Simulation summary

ωB97M-V//ωB97X-D3(BJ) run on gas-phase cleavage of SiH(SiH3)2⁺ into SiH3SiH and SiH3 with charge retention on SiH3 (remark: not checked against measurements) finished: energy change on dissociation at 0 K = 3.17 eV
CCSD(T)//PBE0-D3(BJ) run on gas-phase reaction InCl2(NHtBu) → InCl2 + NHtBu (remark: not checked against measurements) finished: reaction enthalpy for bond cleavage at 298 K = 272.3 kJ/mol
DFT-r2SCAN run on m-hafnium oxide, Cd substituting for Hf (Cd_Hf), spin state with total moment 1 μB for defect charge -1 and 0 μB for defect charge -2 (remark: one charge is never the lowest (negative U)) finished: ΔQ in the one-dimensional configuration coordinate diagram (-1/-2) = 2.45 amu^½ Å, largest atom displacement on changing charge state, -1/-2 = 0.18 Å
rev-vdW-DF2//r²SCAN+rVV10 run on amorphous Al2O3 surface bearing 7.2 OH per square nanometre, etch step HBr(g) → Br (held as an anion, near the surface but with no covalent bond to it) + H (on 1 OH) (HBr splitting its H-Br bond, starting over Al and O), A = 1.11 nm² per surface cell (remark: not checked against measurements; one patch of a glass that a learned potential made; the surface is metastable, as it has a lower form) finished: energy of adsorption before the reaction step (negative if bound) = -0.47 eV, product energy with respect to the separated reactants = -0.39 eV, energy change for the same dissociation on going from isolated reactants to the most stable product identified (whose bonding need not match the equation) = -1.02 eV